DFT results

We ran PBE+D3(BJ) on monoclinic Sb2S3 (antimony trisulfide) (C2/m, No. 12) (P = 2 GPa) and found that its hole effective mass mh* harmonically averaged over directions is 0.492 mₑ. We ran DFT (PBE) on monoclinic GeSi2N4 (Pm, No. 6) (-1.2% equibiaxial strain in (100)) and found that its hole effective mass mh* harmonically averaged over directions is 1.234 mₑ and its direction-averaged in-plane stress σip (positive for tension) is -5.131 GPa. We ran TASK on trigonal ScGaN2 (P3m1, No. 156) (P = 5 GPa) and found that its hole effective mass mh* harmonically averaged over directions is 2.220 mₑ. We ran DFT (PBEsol) on wurtzite silicon carbide (uniaxial strain ε = -0.5% along [0001]) and found that its hole effective mass mh* harmonically averaged over directions is 0.807 mₑ, its energy relative to the unstrained structure is 0.446 meV/atom and its σ_uniaxial (tensile > 0) is -2.693 GPa. Experimentally, unstrained SiC (alpha, wurtzite, P63mc) has a hole mass of 1 m_e (300 K). When monoclinic ZrTiO4 (zirconium titanate) (P21, No. 4) (uniaxial strain ε = -3% along [010]) is calculated with DFT-LDA (remark: doubtful), the hole effective mass mh* harmonically averaged over directions is 1.960 mₑ. We ran r2SCAN+D3(BJ) on Hg2SO4 (P2/c) (-3% biaxial strain in the (001) plane, other dimensions held) and found that its hole effective mass mh* harmonically averaged over directions is 0.508 mₑ, its energy relative to the unstrained structure is 13.33 meV/atom and its direction-averaged in-plane stress σip (positive for tension) is -3.994 GPa. When monoclinic Ge3Si13 (Cm, No. 8) (+0.8% equibiaxial strain in (001)) is calculated with DFT (PBEsol), the hole effective mass mh* harmonically averaged over directions is 0.187 mₑ. We ran DFT (PBE) on tetragonal Zn3SiO5 (P4/nmm, No. 129) (+1% biaxial strain parallel to (001), zero out-of-plane strain) (remark: doubtful) and found that its hole effective mass mh* harmonically averaged over directions is 1.498 mₑ. We ran DFT-LDA on cubic ZrI4 (zirconium tetraiodide) (P-43m, No. 215) (+2% equibiaxial strain in (001)) (remark: doubtful) and found that its hole effective mass mh* harmonically averaged over directions is 1.000 mₑ. When tetragonal HfZrO4 (HZO) (I41/a, No. 88) (under uniaxial strain of +1.6% in the [001] direction, other dimensions fixed) is calculated with DFT (PBE) (remark: doubtful), the hole effective mass mh* harmonically averaged over directions is 1.323 mₑ. We ran DFT (PBEsol) on monoclinic In2GaAl3N6 (Cm, No. 8) (uniaxial strain ε = +2.4% along [100]) (remark: doubtful) and found that its hole effective mass mh* harmonically averaged over directions is 0.549 mₑ. We ran DFT (PBEsol) on monoclinic Tl2Y2S3O (Pm, No. 6) (same cell size and shape as K2Y2S3O) and found that its hole effective mass mh* harmonically averaged over directions is 0.420 mₑ. We ran PBE+D3(BJ) on trigonal Al4TeSe2S (P3m1, No. 156) and found that its hole effective mass mh* harmonically averaged over directions is 0.310 mₑ, its G_VRH is 18.59 GPa, its E_Hill is 46.25 GPa, its stiffness matrix element C11 is 90.84 GPa and its stiffness matrix element C12 is 24.34 GPa. We ran DFT (PBE) on rhombohedral Na2TaNbS6 (R3, No. 146) and found that its hole effective mass mh* harmonically averaged over directions is 0.931 mₑ. We ran PBE+D3(BJ) on monoclinic Sc2Sb2S3Te3 (Cm, No. 8) and found that its hole effective mass mh* harmonically averaged over directions is 0.414 mₑ. When a 2D sheet of Bi2Te2S is calculated with GLLB-SC, the hole effective mass mh* harmonically averaged over directions is 0.377 mₑ. When tetragonal HfZrTi2O8 (P422, No. 89) (uniaxial strain ε = -1.5% along [110]) is calculated with r2SCAN meta-GGA (remark: doubtful), the hole effective mass mh* harmonically averaged over directions is 1.868 mₑ. When trigonal Hf2GeO6 (P-3m1, No. 164) is calculated with DFT (PBE), the hole effective mass mh* harmonically averaged over directions is 1.024 mₑ. We ran r2SCAN meta-GGA on Be2HgZn3S6 (P3m1) and found that its hole effective mass mh* harmonically averaged over directions is 0.631 mₑ. When monoclinic Ca5CdO6 (Cm, No. 8) is calculated with r2SCAN meta-GGA (remark: doubtful), the hole effective mass mh* harmonically averaged over directions is 2.070 mₑ. We ran PBE+D3 on monoclinic Al10P8SbAs (Pm, No. 6) and found that its hole effective mass mh* harmonically averaged over directions is 0.318 mₑ. When triclinic Ga8SnGeO16 (P-1, No. 2) (-3% equibiaxial strain in (010)) is calculated with PBEsol+D3 (remark: doubtful), the hole effective mass mh* harmonically averaged over directions is 2.940 mₑ. When monoclinic Cd2Bi2S4IBr (Cm, No. 8) (+3.6% biaxial strain parallel to (001), zero out-of-plane strain) is calculated with r2SCAN meta-GGA, the hole effective mass mh* harmonically averaged over directions is 0.963 mₑ, the energy relative to the unstrained structure is 16.55 meV/atom and the direction-averaged in-plane stress σip (positive for tension) is 2.632 GPa. When matlockite (PbFCl) is calculated with DFT-LDA, the hole effective mass mh* harmonically averaged over directions is 1.654 mₑ. We ran optB88-vdW on monoclinic Ge4S3Se5 (C2, No. 5) (+1% equibiaxial strain in (001)) and found that its hole effective mass mh* harmonically averaged over directions is 1.673 mₑ, its energy relative to the unstrained structure is 1.026 meV/atom and its direction-averaged in-plane stress σip (positive for tension) is 0.606 GPa. When orthorhombic HfTiO4 (hafnium titanate) (Pmmm, No. 47) (uniaxial strain ε = -1.5% along [010]) is calculated with DFT (PBE), the hole effective mass mh* harmonically averaged over directions is 2.179 mₑ, the energy relative to the unstrained structure is 3.426 meV/atom and the σ_uniaxial (tensile > 0) is -5.980 GPa. We ran DFT (PBEsol) on a sheet of SnCdSe2 (+3% uniaxial strain along a shortest lattice vector, other dimensions held) and found that its hole effective mass mh* harmonically averaged over directions is 0.662 mₑ, its energy relative to the unstrained structure is 3.532 meV/atom and its σ2D (uniaxial, tensile positive) is 0.721 N/m. We ran SCAN on monoclinic Mg2CdCaS4 (Cm, No. 8) and found that its hole effective mass mh* harmonically averaged over directions is 1.673 mₑ. When rhombohedral Ge3Si3N8 (R3, No. 146) is calculated with AM05 (remark: doubtful), the hole effective mass mh* harmonically averaged over directions is 1.436 mₑ. When Cu2PbO2 (C2/c) (-2.25% biaxial strain in the (010) plane) is calculated with SCAN (remark: doubtful), the hole effective mass mh* harmonically averaged over directions is 1.249 mₑ. We ran DFT (PBE) on tetragonal CsNbO3 (cesium niobate) (P4mm, No. 99) (remark: doubtful) and found that its hole effective mass mh* harmonically averaged over directions is 1.646 mₑ. When RbCs3BrICl2 (P4/mmm) is calculated with DFT (PBE) (remark: doubtful), the hole effective mass mh* harmonically averaged over directions is 1.232 mₑ.